{"formula": "Ca2Pd3Sb4", "sg": "I4/mmm", "case": "neutral Sb-site vacancy (V_Sb) (next to 2 Pd), supercell size: 36 atoms, reference: pure elements", "xc": "MACE-MPA-0 (machine-learned potential)", "formation energy [eV]": 0.91}
{"formula": "Ti5NbC2N4", "sg": "P3m1", "case": "neutral Ti-site vacancy (V_Ti) (site 4 of 5), supercell size: 48 atoms, reference: pure elements", "xc": "HSE06 hybrid DFT", "remark": "doubtful: it includes the strain energy of another functional's geometry", "formation energy [eV]": 3.53}
{"formula": "Ti3NTe", "sg": "Cmcm", "case": "neutral Te on the Ti site (Te_Ti) (site 1 of 2), supercell size: 30 atoms, reference: pure elements", "xc": "optPBE-vdW", "remark": "doubtful: it includes the strain energy of another functional's geometry", "formation energy [eV]": 5.05}
{"formula": "Ti4WIn3", "sg": "P4/mmm", "case": "neutral In-on-W antisite, 32-atom cell, from the pure elements", "xc": "GGA-PBEsol", "formation energy [eV]": 0.30}